Calculated properties

crystal, system, method, remark, initial-state O 1s binding-energy shift (relative to its element's mean in the defect-free film) [eV], initial-state O 1s binding-energy shift (relative to the same atom without the defect) [eV]
low-density non-crystalline InGaZnO₄ (mass density 5.24 g/cm³), "O atom (bonded to 1 In, 1 Ga and 1 Zn; 3.32 Å from the defect) at an O vacancy (charge +2; the missing O was bonded to 1 In, 1 Ga and 1 Zn; nearest metals In at 2.2 Å, Zn at 2.7 Å, Ga at 2.8 Å, Zn at 3.0 Å and Zn at 3.2 Å)", r²SCAN, "not checked against measurements; a learned potential made the glass; without the cell's charged background, about 0.2 eV higher per unit of positive charge; with the core hole its sign may differ", -0.15, 0.27